DFT results

CH2 adsorbed on Mo(110) with an Br precoverage of 6.2 nm⁻², 1.12 nm² cell / rev-vdW-DF2 / net QTAIM charge on the adsorbate: -0.75 e / work-function difference between the surface with and without the adsorbate: -0.04 eV / ω_max of the adsorbate (harmonic): 2991 1/cm
Zn(C2H5)2 adsorbed on Ru(0001) with an Cl precoverage of 5.9 nm⁻², 1.02 nm² cell / rev-vdW-DF2 (remark: an adsorbed state may be short-lived; only a state on top of the layer, and a chemisorbed one may have been missed) / net QTAIM charge on the adsorbate: 0.02 e / work-function difference between the surface with and without the adsorbate: -0.07 eV / ω_max of the adsorbate (harmonic): 2989 1/cm
HCOOH on the (111) surface of iridium precovered with 3.9 CO species per nm², 1.03 nm² cell / rev-vdW-DF2 / net QTAIM charge on the adsorbate: 0.03 e / work-function difference between the surface with and without the adsorbate: -0.52 eV / ω_max of the adsorbate (harmonic): 3028 1/cm